| formula | symmetry | case | functional | remark | result |
|---|---|---|---|---|---|
| intermetallic Ta2W2Re | No. 107 | - | r2SCAN | without LO-TO splitting | highest zone-center phonon frequency 215 cm⁻¹ |
| ordered PtI0.5Br1.5 | No. 1 | - | HSE06 | - | calculated band gap 2.3 eV |
| intermetallic AgCu5 | No. 123 | +0.75% uniaxial strain along [110] | EAM (force field) | - | volume 13 Å³ per atom |
| cesium potassium cerium chloride (CsK2CeCl6) | No. 146 | - | HSE06 | - | largest spin moment on one atom 0.985 μB |
| indium aluminum oxide (InAlO3) | No. 148 | - | SCAN | - | hole mass (harmonic mean over directions) 2.197 m_e |
| Cu6Si2N | No. 225 | - | LAK | doubtful: it includes the strain energy of another functional's geometry | formation energy 0.3 eV per atom |
| Ag2P2O7 | C2/m | +2.25% shear strain between [001] and [010] | rVV10 | - | density of states within about 0.4 eV of the Fermi level 0.315 states/eV per atom |
| CsRbAg2Se2 | P4mm | - | PBEsol | - | volume 28 Å³ per atom |